[r2SCAN] Sc-Ag compound Sc2Ag (Pnma, No. 62): unscreened free-carrier plasma energy ħω_p = 1.74 eV, minimum unscreened plasma energy over polarizations = 1.36 eV, lowest plasmon energy ħω_pl = 12.02 eV, −Re(ε)/Im(ε) at a wavelength of 633 nm = 0.07, αs (opaque sample) = 46 %, visible light transmittance of a 10 nm film = 34 %
[r2SCAN] palladium bismuth sulfide Pd3Bi2S2 (I213, No. 199): unscreened free-carrier plasma energy ħω_p = 3.38 eV, lowest plasmon energy ħω_pl = 18.43 eV, −Re(ε)/Im(ε) at a wavelength of 633 nm = 0.02, αs (opaque sample) = 44 %, visible light transmittance of a 10 nm film = 28 %, interband ε2 averaged over 800–2500 nm = 34
[r2SCAN] Ta-Ru compound Ta5Ru (C2/m, No. 12): unscreened free-carrier plasma energy ħω_p = 5.96 eV, minimum unscreened plasma energy over polarizations = 5.06 eV, lowest plasmon energy ħω_pl = 22.64 eV, −Re(ε)/Im(ε) at a wavelength of 633 nm = 0.03, αs (opaque sample) = 36 %, visible light transmittance of a 10 nm film = 16 %
[r2SCAN] Ca-Al compound Ca5Al9 (R-3m, No. 166): unscreened free-carrier plasma energy ħω_p = 3.40 eV, minimum unscreened plasma energy over polarizations = 1.98 eV, lowest plasmon energy ħω_pl = 12.79 eV, −Re(ε)/Im(ε) at a wavelength of 633 nm = 0.03, αs (opaque sample) = 38 %, visible light transmittance of a 10 nm film = 19 %